the CHNH* → CH* + NH* step on the Ni/Si-terminated NiSi(010) slab (bulk axes ordered b < a < c) was studied in optB88-vdW//rev-vdW-DF2 (remark: not checked against measurements), where its reaction energy (each species adsorbed separately) equals -0.67 eV.

Within harmonic transition-state theory on r2SCAN+rVV10//rev-vdW-DF2, AlH(CH3)2Cl(a) → AlH(CH3)2(a) + Cl(a) on the Al-terminated (110) face of Al3Ti (remark: the same calculation in rev-vdW-DF2 missed its lab check on barriers) is found to have a log10 of the forward rate constant in s⁻¹ (200 °C) of 10.4, a log10 of the forward rate constant in s⁻¹ (300 °C) of 10.8, a log10 of the forward rate constant in s⁻¹ (400 °C) of 11.1 and a log10 of the backward rate constant in s⁻¹ (300 °C, per site at unit coverages) of 11.5.

the K + Pd system (two neutral atoms in free space) (lowest electronic state found, relative to the separate atoms) was studied in scalar-relativistic MP2 (remark: not checked against measurements), where its interaction energy (2.2 Å apart) equals -0.538 eV.

Within r2SCAN-D4/SMD//B3LYP-D4, the aqueous cleavage of the Si-H bond of Si-H at a corner of a ten-atom cage cut from silicon and capped with H, as on a (111) face (a cluster model of silicon) by OH⁻ (3 further explicit waters, etchant at 1 mol/L, associative path) (remark: this method missed its lab check; the change with temperature is unreliable) is found to have a log10 of the Eyring rate per bond in s⁻¹ (80 °C, 1 mol/L of etchant) of -0.7.

Interstitial Au in diamond cubic Si [Fd-3m] (charge +1, atom: Au with 6 Si at 2.45 to 2.46 Å, part of the defect) was studied in PBEsol ΔSCF on r2SCAN geometries (remark: such values missed their lab check, which had only other elements; the reference defect: the ground state's spin is unsure; one k-point can split like atoms by about 0.3 eV; the frozen core may make Au's shifts too large; less sure, as charge may have moved towards the hole), where its core-level Au 4f binding-energy shift (relative to Au on Si's site at charge -1) equals 1.50 eV.

Within r2SCAN on HSE06 geometries, As on Zr's site in monoclinic ZrO2 [P21/c] (charge 0, spin 1/2, about C1 symmetry, nucleus: As with 4 O at 1.78 to 2.15 Å, part of the defect and with the most spin) (remark: this charge is never the stable one) is found to have a quadrupole coupling eQVzz/h of ⁷⁵As of -82.7 MHz and a net spin on the atom (in its Voronoi cell) of 0.339 electrons.

Within LAK on r2SCAN geometries, an O atom (bonded to 1 In, 1 Ga and 1 Zn; to 1 In, 1 Ga and 2 Zn without the defect; 3.01 Å from the defect) at interstitial H (charge -1; as H on metal; nearest metals Ga at 1.6 Å, Zn at 1.8 Å, Zn at 2.9 Å, Zn at 3.2 Å and Zn at 3.3 Å) in glassy InGaZnO4 (remark: such values missed their lab check; a learned potential made the glass; the structure isn't a minimum in HSE06; usually not the lowest form at this charge) is found to have a quadrupole coupling C_Q of ¹⁷O of 5.17 MHz.

Within rev-vdW-DF2, the reaction Ni(tmeda)* → Ni(CH3N(CH3)CH2CHN(CH3)CH3)* + H* on Ni(111) (tmeda: tetramethylethylenediamine) (remark: this method puts whole depositions too far uphill) is found to have a reaction energy (each species adsorbed separately) of 0.45 eV.

w-GaN:Y with Y at 33.3% of cation sites (stress-free, one quasi-random Ga32Y16N48 cell) was studied in HSE (remark: not checked against measurements), where its electromechanical coupling kt² equals 11.0 %.

One N2 molecule in Si46N32C26H28 model of a-SiCN:H at 21 at% H (at one cell's bottleneck, in a ring of 8 Si, 4 C and 4 N atoms, centred 1.53 Å from the nearest atom of the undisturbed glass, closest contact N to H 1.92 Å, at the transition state) was studied in r2SCAN+rVV10 (remark: the glass is a bond-switching model; for the intact gas, which may also react with the glass), where its harmonic wavenumber of the guest with the glass held still (highest mode) equals 2390 cm-1, its harmonic wavenumber of the guest with the glass held still (2nd highest mode) equals 350 cm-1, its harmonic wavenumber of the guest with the glass held still (3rd highest mode) equals 280 cm-1, its harmonic wavenumber of the guest with the glass held still (4th highest mode) equals 220 cm-1 and its harmonic wavenumber of the guest with the glass held still (5th highest mode) equals 170 cm-1.

Within scalar-relativistic PBE0, the Li + Cd system (two neutral atoms in free space) (lowest electronic state found, head-on collision, by centre-of-mass energy) (remark: not checked against measurements) is found to have a distance of closest approach (at 1 eV) of 2.030 Å, a distance of closest approach (at 3 eV) of 1.707 Å, a distance of closest approach (at 10 eV) of 1.316 Å, a distance of closest approach (at 30 eV) of 1.017 Å, a distance of closest approach (at 100 eV) of 0.740 Å and a distance of closest approach (at 300 eV) of 0.513 Å.

Within RPBE//rev-vdW-DF2, the H-transfer step from adsorbed CH2C(O)O to the Ru(10-15) surface, CH2C(O)O* → CHC(O)O* + H* (remark: not checked against measurements) is found to have a reaction energy (each species adsorbed separately) of 0.32 eV.

the gas-phase insertion pathway from MoOCl4 + SiF2 to MoO(SiClF2)Cl3 was studied in ωB97X-D3(BJ), where its Mo-Cl distance (broken bond, in the product) equals 3.65 Å, its Mo-Cl Mayer bond order (broken bond, in the product) equals 0.05, its Mo-Si distance (new bond in the product) equals 2.54 Å, its Mo-Si Mayer bond order (new bond in the product) equals 0.86, its Si-Cl distance (new bond in the product) equals 2.02 Å and its Si-Cl Mayer bond order (new bond in the product) equals 1.23.

Nitrogen-site cobalt in ditantalum nitride [P-31m] (the lowest of the inequivalent sites) was studied in optB86b-vdW on r2SCAN geometries (remark: not checked against measurements), where its solution energy (against bulk Co and N2) equals 5.64 eV.

CaTiO3 with the perovskite structure ((001) film clamped to the lattice of SrMoO3, space group Pmn21, pseudocubic axes a ≤ b) was studied in GGA-PBEsol (remark: the same calculation in PBEsol on the r2SCAN+rVV10 structure missed its lab check), where its optical permittivity along a equals 5.31, its optical permittivity along b equals 5.31 and its optical permittivity along c equals 5.80.

Within detailed balance with unit sticking on optB88-vdW//rev-vdW-DF2, adsorbed RhF3 on Al/Rh-terminated RhAl(110) (remark: the same calculation in rev-vdW-DF2 missed its lab check on binding energies; some starts fell apart, so it may be short-lived) is found to have a log10 of the desorption rate constant in s⁻¹ (200 °C) of -35.1, a log10 of the desorption rate constant in s⁻¹ (300 °C) of -25.8 and a log10 of the desorption rate constant in s⁻¹ (400 °C) of -19.3.

Within r2SCAN+rVV10, w-Al0.75Sc0.25N:Ga with Ga at 50% of cation sites (stress-free, one quasi-random Ga24Sc12Al12N48 cell, lowest unconstrained path found for polarization reversal in 48 formula units) is found to have a volume per cation site (at the transition state) of 23.85 Å³, a c/a ratio (at the transition state) of 1.575 and a calculated band gap (at the transition state) of 2.90 eV.

gaseous Al(N(CH3)2)2Cp was studied in PBE0-D3(BJ), where its dipole moment equals 0.91 D, its HOMO energy equals -5.62 eV, its calculated HOMO-LUMO gap equals 5.34 eV, its zero-point energy equals 653.7 kJ/mol and its standard entropy at 298 K equals 495 J/(mol K).

The etch step *AlF3 + HF(g) → *AlF3-F + H (on 1 O) (HF splitting its H-F bond) on fluorinated α-Al2O3(1-102), with 8.2 terminal F and 8.2 bridging F per nm² (1.22 nm² cell) was studied in r2SCAN+rVV10 (remark: not checked against measurements; a higher saddle may lie on the way; a lower path may exist; a surface atom is also pulled from its site; other bonds change too; the product isn't quite the equation's; the saddle covers only a later part of the step; the saddle covers only part of the step; the surface is metastable, as it has a lower form), where its reverse barrier equals 2.65 eV.

Within optB88-vdW//r2SCAN+rVV10, the reaction O-H* + Hf(NMe2)4 → O-Hf(NMe2)3* + HNMe2 (Hf(NMe2)4 = tetrakis(dimethylamido)hafnium) at a full inhibitor layer of aniline (bound by aniline + OH* → C6H6N* + H2O; 2.7 per nm²) on amorphous TiO2 surface with an OH density of 4.1 nm⁻² (1.46 nm² cell) (remark: not checked against measurements; one patch of a glass that a learned potential made) is found to have a transition-state energy (relative to the separated reactants) of -1.42 eV, an activation barrier (from the adsorbed state) of 1.07 eV and a shift of the transition-state energy by the inhibitor (inhibited less uninhibited surface, each at its best site) of 0.75 eV.

A vacancy of Si in Si2N2O [Cmc21] (net spin 0 μB at charge -2 and 1 μB at charge -3, in a metastable form at charge -2) was studied in HSE (remark: a lower electronic state was found; the carrier changes its orbital on the way; one vibration describes it poorly; such barriers missed their lab check, and real ones can be far lower), where its Marcus capture barrier (electron capture at charge -2) equals 0.00 eV.

Within transition-state theory with Eckart tunneling on PBE0-D3(BJ)//ωB97X-D3(BJ), the abstraction SnCl4(g) + H(g) → SnCl3(g) + HCl(g) is found to have a log10 of the rate constant in cm³ molecule⁻¹ s⁻¹ (100 °C, high-pressure limit) of -11.8, a log10 of the rate constant in cm³ molecule⁻¹ s⁻¹ (200 °C, high-pressure limit) of -11.4, a log10 of the rate constant in cm³ molecule⁻¹ s⁻¹ (300 °C, high-pressure limit) of -11.2 and a log10 of the rate constant in cm³ molecule⁻¹ s⁻¹ (400 °C, high-pressure limit) of -10.9.

the aqueous conversion of [Sn(C2H4NO2)(H2O)2]⁺ (distorted seesaw, singlet, ligand bound by 1 amine N and 1 carboxyl O) to [Sn(C2H5NO2)(OH)(H2O)]⁺ (trigonal pyramidal, singlet, ligand bound by 1 carboxyl O, protonated at amine N) (balanced by liquid water; ligand, in any protonation state: glycinate) was studied in ωB97M-V/SMD//B3LYP-D4 with no outer waters (remark: not checked against measurements), where its standard Gibbs energy change at 25 °C equals 1.3 kJ/mol.

gaseous PH(NHMe)2⁺ (doublet, cation of: bis(methylamino)phosphine) was studied in ωB97X-D3(BJ), where its lowest Hirshfeld spin population on one methylamido ligand equals 0.11 and its highest Hirshfeld spin population on one methylamido ligand equals 0.29.

Within rev-vdW-DF2, N substituting for one Si atom at a depth of 4.5 Å in Mo/Si-terminated tetragonal MoSi2(110) (N relaxes off the site) (remark: this method missed its lab check on pure metals) is found to have a substitution energy (N taken from gaseous NH3 minus 3/2 H2, Si returned to solid Si) of 3.82 eV.

Gd,Nb-codoped polar orthorhombic HfO2 (Pca2₁) with 3.12% Gd and 3.12% Nb on the cation sites (stress-free, one quasi-random Hf30GdNbO64 cell, uniform polarization reversal through the tetragonal structure) was studied in LDA (remark: the same calculation in r2SCAN+rVV10 missed its lab check; real films switch at far lower fields), where its intrinsic coercive field from the path's steepest slope (forward) equals 17.2 MV/cm and its intrinsic coercive field from the path's steepest slope (backward) equals 17.3 MV/cm.

The reaction Si-Si + H2O → Si-OH + H-Si of one molecule with one Si-Si bond in a-Si:H (10% H, H12Si108 cell) (at one 2.34 Å bond picked as typical, with the attacked Si bonded to 4 Si, and the leaving Si to 4 Si at angles of 106°, 106° and 109° to the bond, before the molecule comes) was studied in r2SCAN+rVV10 (remark: a learned potential made the glass), where its Bader charge of the attacked Si equals 0.03 e and its Bader charge of the leaving Si equals 0.00 e.

Within transition-state theory on optB88-vdW//r2SCAN+rVV10, H2 adsorbed on AlN(0001), with NH2 on three in four of the top Al atoms and NH3 on the rest, carrying the product of Ru(tmm)(CO)3 → Ru(tmm)(CO)2* + CO (1.00 nm² cell) (remark: not checked against measurements; the polar slab has an unscreened field; the precursor's own reaction is doubtful) is found to have a Arrhenius activation energy of molecular desorption (250 °C) of 0.02 eV, a log10 of the rate constant of molecular desorption in s⁻¹ (150 °C) of 11.9, a log10 of the rate constant of molecular desorption in s⁻¹ (250 °C) of 12.0, a log10 of the rate constant of molecular desorption in s⁻¹ (350 °C) of 12.0 and a log10 of the rate constant of molecular desorption in s⁻¹ (450 °C) of 12.0.

Within DD-PBE0 on HSE06 geometries, the hydrogen interstitial next to an oxygen self-interstitial in o-hafnium oxide [Pca21] (charge 0, spin 1/2, about C1 symmetry, nucleus: Hf with 7 O at 2.02 to 2.24 Å, 2.08 Å from the atom with the most spin) (remark: this charge is never the stable one; the electron may be partly the host's own) is found to have a net spin on the atom (in its Voronoi cell) of -0.013 electrons.

The etch reaction ZnO(s) + 2 CF3COOH(g) → Zn(CF3COO)2(g) + H2O(g) of periodic bulk crystal of ZnO [P63mc] was studied in HSE06-D3(BJ)//r2SCAN+rVV10 (remark: only r2SCAN+rVV10 has a lab check's verdict), where its overall reaction energy per atom removed equals 0.96 eV.

gaseous OsO3F2 (name: difluorotrioxoosmium) was studied in B2GP-PLYP-D3(BJ)//ωB97X-D3(BJ) (remark: not checked against measurements; spin-contaminated), where its vertical electron affinity equals 2.93 eV and its adiabatic electron affinity equals 3.13 eV.

the gas-phase reaction Zr(NMe2)3(hfac) → Zr(NMe2)3 + hfac (hfac: hexafluoroacetylacetonato) was studied in PBE0-D3(BJ), where its shortest Zr-O distance to the leaving ligand in the reactant equals 2.225 Å, its longest Zr-O distance to the leaving ligand in the reactant equals 2.280 Å, its total Wiberg-Mayer bond order to the leaving ligand equals 0.70, its Bader charge on the leaving ligand in the reactant equals -0.82 e and its electronic dissociation energy to unrelaxed fragments equals 597 kJ/mol.